Simulation summary

With DFT (PBEsol), we obtain for In<sub>2</sub>GeSiO<sub>7</sub> [Cm] a mean distance from In to its 6 nearest neighbours of 2.176 Å.

With DFT (PBE), we obtain for Ag3InBi2O6 [C2/m] a mean distance from In to its 6 nearest neighbours of 2.223 Å and a mean distance from Bi to its 6 nearest neighbours of 2.406 Å.

With DFT (PBEsol), we obtain for In<sub>2</sub>Sc<sub>5</sub>N<sub>7</sub> [C2/m] a mean distance from In to its 6 nearest neighbours of 2.310 Å.

With DFT (PBEsol), we obtain for Sc<sub>6</sub>Al<sub>3</sub>InN<sub>10</sub> [Pm] a mean distance from In to its 6 nearest neighbours of 2.245 Å and a mean distance from Al to its 6 nearest neighbours of 2.122 Å.

With DFT (PBEsol), we obtain for In<sub>2</sub>Si<sub>2</sub>O<sub>7</sub> [C2/m] a mean distance from In to its 6 nearest neighbours of 2.175 Å.

Calculations on Sc<sub>4</sub>In<sub>3</sub>AlN<sub>8</sub> [Cm] with DFT (PBEsol) yield a mean distance from In to its 6 nearest neighbours of 2.296 Å.

Calculations on Sc<sub>3</sub>InN<sub>4</sub> [P2<sub>1</sub>/m] with DFT (PBE) yield a mean distance from In to its 6 nearest neighbours of 2.337 Å.

With DFT (PBEsol), we obtain for ordered Al$_{0.5}$In$_{0.5}$GaZnO$_{4}$ [C2/m, #12] a mean distance from In to its 6 nearest neighbours of 2.134 Å and a mean distance from Al to its 6 nearest neighbours of 1.948 Å.

With DFT (PBEsol), we obtain for Cu<sub>2</sub>AlInW<sub>4</sub>O<sub>16</sub> [C2] a mean distance from In to its 6 nearest neighbours of 2.119 Å and a mean distance from Al to its 6 nearest neighbours of 1.947 Å.

With DFT (PBE), we obtain for monoclinic Al2GaInSc2N6 [C2] a mean distance from In to its 6 nearest neighbours of 2.279 Å and a mean distance from Ga to its 6 nearest neighbours of 2.188 Å.

Calculations on Sc<sub>5</sub>InO<sub>9</sub> [Cm] with DFT (PBEsol) yield a mean distance from In to its 6 nearest neighbours of 2.189 Å and a mean distance from Sc to its 6 nearest neighbours of 2.147 Å.

Calculations on Y<sub>2</sub>Sc<sub>6</sub>AlInN<sub>10</sub> [Pm] with DFT (PBEsol) yield a mean distance from In to its 6 nearest neighbours of 2.286 Å and a mean distance from Al to its 6 nearest neighbours of 2.170 Å.

With DFT (r2SCAN), we obtain for AgInW<sub>2</sub>O<sub>8</sub> [P2/c] a mean distance from In to its 6 nearest neighbours of 2.182 Å.

With DFT (PBEsol), we obtain for Ga<sub>4</sub>YInAl<sub>4</sub>N<sub>10</sub> [Pm] a mean distance from In to its 6 nearest neighbours of 2.279 Å and a mean distance from Y to its 6 nearest neighbours of 2.305 Å.

Calculations on Sc3Al2InN6 [C2/m] with DFT-LDA yield a mean distance from In to its 6 nearest neighbours of 2.236 Å and a mean distance from Al to its 6 nearest neighbours of 2.108 Å.

With DFT (PBE), we obtain for YInSc<sub>4</sub>Al<sub>4</sub>N<sub>10</sub> [P-1] a mean distance from In to its 6 nearest neighbours of 2.308 Å.